Calculated properties

According to r2SCAN+rVV10, the reaction O-H* + SiH(NMe2)3 → O-Si(NMe2)3* + H2 (first ligand exchange) on amorphous SiO₂ with 4.1 × 10¹⁴ OH groups/cm² (simulation box cross-sectional area: 1.45 nm2) (remark: not checked against measurements; one patch of a glass that a learned potential made) has an E_ads before reaction (negative = bound) of -1.29 eV, an energy of the separated products relative to the separated reactants of -1.87 eV, a reaction energy from separated reactants to separated products at the most favorable site found of -2.14 eV and a reaction energy from isolated reactants to adsorbed products (before desorption) of -1.74 eV.

According to rev-vdW-DF2//r2SCAN+rVV10, the etch step (*Si)2(*SiH)CF + HF(g) → (*Si)2CHF + *SiHF (HF breaking the C-Si dimer bond; C in place of the reacting Si atom) on H/Si(100)-(2×1) with H-Si-Si-H dimers (simulation box with 1.18 nm² in-plane area) (remark: not checked against measurements) has an E_ads of the reactant (negative if bound) of -0.28 eV and a reaction energy from separated reactants to product of -2.01 eV.